DFT results

r2SCAN meta-GGA run on tetragonal CdHg2Zn2Te5 in No. 119, (100)-oriented surface, 4.5 Å film finished: ionization potential (IP) = 5.3 eV
HISS run on Cs2TeCl4Br2 in I4/mmm, (100) surface, 3.8 Å film finished: ionization potential (IP) = 7.0 eV
HSE12s run on CsYbS2 in R-3m, (11-20) surface, 5.9 Å film (remark: 4f levels left out) finished: ionization potential (IP) = 4.4 eV
HISS run on BaY2NiO5 in Immm, (100) surface, 7.5 Å film (remark: not the ground state) finished: ionization potential (IP) = 5.2 eV
DFT-LDA run on orthorhombic CaBi2O4 in No. 43, (010)-oriented surface, 6.0 Å film finished: ionization potential (IP) = 5.5 eV
HSEsol run on orthorhombic AgInS2 in No. 33, (100)-oriented surface, 7.0 Å film finished: ionization potential (IP) = 6.5 eV
BEEF-vdW run on ZnSb2 in P21/c, (001) surface, 4.3 Å film finished: ionization potential (IP) = 5.1 eV
r2SCAN+D4 run on tetragonal Ca3Al2O6 in No. 139, (101)-oriented surface, 7.2 Å film finished: ionization potential (IP) = 5.3 eV
GGA-PBEsol run on orthorhombic Mg2ZnO3 in No. 65, (010)-oriented surface, 19.1 Å film finished: ionization potential (IP) = 4.5 eV
HISS+SOC run on orthorhombic Sr2CeO4 in No. 55, (010)-oriented surface, 10.3 Å film finished: ionization potential (IP) = 5.6 eV
HSE06 hybrid DFT run on rhombohedral HgZn4Se2Te3 in No. 160, (11-20)-oriented surface, 8.5 Å film finished: ionization potential (IP) = 5.8 eV
HSE06 hybrid DFT run on AgCd2GaO4 in I-42m, (100) surface, 5.1 Å film finished: ionization potential (IP) = 7.1 eV
MS1 run on monoclinic Ga3TeSeS in No. 8, sheet, 1 layer (remark: doubtful) finished: ionization potential (IP) = 5.3 eV
MS-PBEl run on trigonal Ti3Pt2NiSi3 in No. 156, (11-20)-oriented surface, 8.1 Å film finished: ionization potential (IP) = 4.1 eV
HSE12 run on monoclinic CsThS2F in No. 11, (010)-oriented surface, 4.2 Å film finished: ionization potential (IP) = 5.7 eV
MVS run on SnO2 in Pnma, (001) surface, 5.6 Å film finished: ionization potential (IP) = 8.3 eV; vs experimental value: SnO2 (P42/mnm): ionisation energy 8.6 eV
HISS run on YTlGeBr6, (11-20) film, about 14 Å thick (on the ordered crystal's own axes), with Cl for the outermost Br finished: ionization potential (IP) = 7.1 eV
GGA-PBEsol run on orthorhombic Sr3GeO in No. 62, (001)-oriented surface, 14.1 Å film finished: ionization potential (IP) = 1.9 eV
DFT-LDA run on orthorhombic WMoS4 in No. 35, sheet, 2 layers finished: ionization potential (IP) = 5.7 eV
r2SCAN+rVV10 run on cubic V4GaS8, (001)-oriented surface, 4.8 Å film (remark: doubtful) finished: ionization potential (IP) = 5.3 eV
r2SCAN meta-GGA run on rhombohedral BaOsF6 in No. 148, (11-20)-oriented surface, 11.2 Å film finished: ionization potential (IP) = 5.5 eV
HISS+SOC run on orthorhombic CsGaH4 in No. 62, (100)-oriented surface, 14.8 Å film finished: ionization potential (IP) = 7.2 eV
HSE06 hybrid DFT run on triclinic MgTiO3 in No. 2, (001)-oriented surface, 10.1 Å film finished: ionization potential (IP) = 8.1 eV
r2SCAN meta-GGA run on monoclinic In2Ga3N3As2 in No. 8, (010)-oriented surface, 5.4 Å film finished: ionization potential (IP) = 5.3 eV